Nb2Ni in No. 140; HSE06 (remark: doubtful: it includes the strain energy of another functional's geometry); formation enthalpy -0.1 eV/atom
Au2PdSn in No. 119; OFR2 (remark: doubtful: it includes the strain energy of another functional's geometry); formation enthalpy -0.2 eV/atom
ordered MgHfPt2Sb1.5As0.5 in No. 5; optB88-vdW (remark: doubtful: it includes the strain energy of another functional's geometry); formation enthalpy -0.8 eV/atom
Al2Ni4ScZr in No. 187; vdW-DF-C09 (remark: doubtful: it includes the strain energy of another functional's geometry); formation enthalpy -0.6 eV/atom
Co5Se8 in No. 216; r2SCAN-L (remark: doubtful: it includes the strain energy of another functional's geometry); formation enthalpy -0.3 eV/atom
PbO2 in Pnma; GGA-PBEsol; formation enthalpy -0.9 eV/atom; vs observed: PbO2 (tetragonal, P42/mnm): formation enthalpy = -276.6 kJ/mol (293 K)
IrTaZn2 in No. 216; r²SCAN; formation enthalpy -0.3 eV/atom
Co2Cu3Pt4 in No. 12; r²SCAN; formation enthalpy -0.1 eV/atom